Simulation summary

LiScO2 (lithium scandium oxide) (I41/amd, tetragonal), neutral V_Sc, 32 atoms/cell by DFT (PBEsol) (remark: doubtful: the moment doesn't fit the electron count, so bands are partly filled on this k-mesh) → total magnetic moment per cell 2.749 μ_B, maximum atom-resolved spin moment 0.340 μ_B
SnGa2CdO6 (P-3m1, trigonal), neutral V_Ga, 30 atoms/cell by DFT (PBEsol) → total magnetic moment per cell 2.999 μ_B, maximum atom-resolved spin moment 0.702 μ_B
Al3GaP2As2 (Pm, monoclinic), Sn_Ga, 1 of 4 replaced by hybrid DFT (HSE06) (remark: doubtful) → total magnetic moment per cell 0.000 μ_B, maximum atom-resolved spin moment 0.000 μ_B
zinc blende aluminium arsenide (F-43m, cubic), Hg_Al, 1 of 27 replaced by rev-vdW-DF2 (remark: doubtful) → total magnetic moment per cell 0.004 μ_B, maximum atom-resolved spin moment 0.000 μ_B
Cs2MgZnF6 (Fm-3m), Li substituting for Zn, 1 in 4 by DFT (PBEsol) → total magnetic moment per cell 1 μ_B, maximum atom-resolved spin moment 0.062 μ_B
Ag2NaLiO2 (C2/c, monoclinic), Co_Li, 1 of 4 replaced by DFT (PBE) (remark: doubtful: the moment doesn't fit the electron count, so bands are partly filled on this k-mesh) → total magnetic moment per cell 2.969 μ_B, maximum atom-resolved spin moment 2.214 μ_B
Sn2ZnO3 (P21/m), Ga substituting for Zn, 1 in 4 by PBE+D3(BJ) → total magnetic moment per cell 1 μ_B, maximum atom-resolved spin moment 0.275 μ_B
CrAsBr (R3m), Si substituting for As (site 2 of 2), 25% Si by MS2 → total magnetic moment per cell 9 μ_B, maximum atom-resolved spin moment 2.641 μ_B